First-principles data

Compound & Functional & Remark & Activation barrier from the separately adsorbed reactants [eV] \\
\hline
CCH₂CH₂CO* + O* → CCHCH₂CO* + OH* step on the (0001) surface of Ru & r2SCAN+rVV10//rev-vdW-DF2 & the same calculation in rev-vdW-DF2 missed its lab check & 1.68 \\